Computed values

Ni3Co3Fe [No. 160] was studied in MS-B86bl (remark: doubtful: it includes the strain energy of another functional's geometry), where its ΔEf equals 0.02 eV/atom.
Within vdW-DF-C09, W2MoSe4Te2 [P3m1] (remark: doubtful: it includes the strain energy of another functional's geometry) is found to have a ΔEf of -0.36 eV/atom.
Ga3Co4Nb [No. 139] was studied in mBEEF (remark: doubtful: it includes the strain energy of another functional's geometry), where its ΔEf equals -0.40 eV/atom.
Ni4Mn [No. 87] was studied in MACE-MPA-0 (machine-learned potential), where its ΔEf equals -0.06 eV/atom.
Pt3Ni [No. 123] was studied in PET-OMat-S (machine-learned potential) (remark: not the ground state), where its ΔEf equals -0.06 eV/atom.
Within HSE06 hybrid DFT, PdZr6Se2 [No. 189] is found to have a ΔEf of -0.84 eV/atom.
Mg2Ba [No. 15] was studied in DFT (PBEsol), where its ΔEf equals -0.05 eV/atom. Measurements on Mg2Ba (Laves phase, P63/mmc) find a formation enthalpy of -6.4 kJ/mol.
Within r2SCAN meta-GGA, Bi2PbS4 [No. 63] is found to have a ΔEf of -0.49 eV/atom.